First-principles data

[HSE06] α-quartz O2Si, P_{O} center (remark: the host's gap may be too narrow; not checked against measurements): transition level above valence band (0/-1) = 4.90 eV, transition level below conduction band (0/-1) = 2.92 eV
[r2SCAN] amorphous In-Ga-Zn oxide (In:Ga:Zn = 1:3:2), Ga atom (bonded to 4 O; 2.89 Å from the defect) at interstitial H (charge +1; as a hydroxyl; nearest metals Ga at 2.3 Å, Zn at 2.7 Å, In at 2.7 Å, Ga at 2.9 Å and In at 2.9 Å) (remark: not checked against measurements; a learned potential made the glass; without the cell's charged background, about 0.2 eV higher per unit of positive charge; with the core hole its sign may differ): initial-state Ga 1s binding-energy shift (relative to its element's mean in the defect-free film) = 0.03 eV, initial-state Ga 1s binding-energy shift (relative to the same atom without the defect) = 0.01 eV
[transition-state theory on optB88-vdW//r2SCAN+rVV10] amorphous TiO2 with 4.1 OH per nm², reaction O-H* + HfCp2Me2 → O-Hf(C5H5)Me2* + CpH (HfCp2Me2 = bis(cyclopentadienyl)dimethylhafnium), 1.46 nm² cell, gas at 10 Pa (remark: r2SCAN+rVV10 missed its lab check on sticking probabilities; one patch of a glass that a learned potential made; with estimated vibrations): log10 of the rate constant of the reaction from the adsorbed state in s⁻¹ (250 °C) = 2.1
[optB88-vdW//r2SCAN+rVV10] clean (0001) surface of ruthenium, reaction C6H9* + H2O → hexyne + OH* at a full inhibitor layer of 3-hexyne (bound by hexyne → C6H9* + ½ H2; 3.2 per nm²), 1.57 nm² supercell (remark: r2SCAN+rVV10 missed its lab check on layers' densities and losses): reaction energy (from the separated reactants to the adsorbed products) = -0.51 eV, reaction energy (from the separated reactants to the separated products) = 1.82 eV, reaction energy (from the separated reactants to the separated products, with the surface annealed) = 1.55 eV, desorption energy of the gaseous product = 2.33 eV
[RPA@PBEsol//r2SCAN+rVV10] F/NH-terminated β-Si3N4(0001) (6.0 F/nm², 6.0 NH/nm²) after adsorption of 2.7 HF/nm², reaction HF(g) → HF(surface, split or whole), 1.50 nm² surface cell (remark: not checked against measurements; a rebuilt layer, which a real surface needn't reach): mean reaction energy (from zero up to this coverage) = -0.85 eV
[r2SCAN ΔSCF on r2SCAN+rVV10 geometries] clean RuAl(110), surface Ru atom (bonded to H, 6 Al and 4 Ru; level with the adsorbate-free surface's top heavy atom; one of 2 alike) beside intact adsorbed HNEt2, at a coverage of 1.00/nm² (remark: its lab check passed, but had no case like this; its calibration, in a metal, may not carry over): core-level Ru 3d5/2 binding energy (from the Fermi level, calibrated to one measured line) = 278.54 eV
[r2SCAN + Boltzmann transport] bcc Mo(100) with an ordered adlayer of one H atom per primitive surface cell, p(1×1) cell (remark: this method missed its lab check; the bare face reconstructs in a wider cell; the layer's order was imposed; the layer has no moiré or disorder to scatter from): diffuseness 1 - p of electron scattering (share of drift momentum lost, 0 if specular) = 0.813, added resistivity times thickness per surface of a thick film = 10.40 μΩ cm nm
[ωB97M-V/SMD//B3LYP-D4] the aqueous reaction H2O2 + SiH2(OH)(AsH2) → H2O + SiH2(OH)(OAsH2), undissociated molecules at 1 mol/L in pure water, no explicit solvent (remark: checked against only a few measurements): Gibbs energy of reaction at 25 °C = -388.3 kJ/mol, electronic energy of reaction = -403.8 kJ/mol